| crystal | space group | system | theory | result |
|---|---|---|---|---|
| anatase titanium(IV) oxide | - | strained +3% in shear between [100] and [001] | rigid-ion Morse (force field) | E_strain 2.384 meV atom⁻¹; tangential stress 2.231 GPa |
| TiW2 | Cmmm, #65 | (001) biaxial strain, ε = -0.75% | MACE-MPA-0 (machine-learned potential) | E_strain 2.177 meV atom⁻¹; mean biaxial stress (tension positive) -2.938 GPa |
| InAl2GaPAs3 | Pm | +1% biaxial strain in the (001) plane | MS2 | E_strain 2.209 meV atom⁻¹; mean biaxial stress (tension positive) 1.504 GPa |
| In8Te3Se3S2 | P3m1 | +1.2% uniaxial strain along [1-100] | PBE+D3(BJ) | E_strain 0.664 meV atom⁻¹; uniaxial stress σ (positive in tension) 0.587 GPa |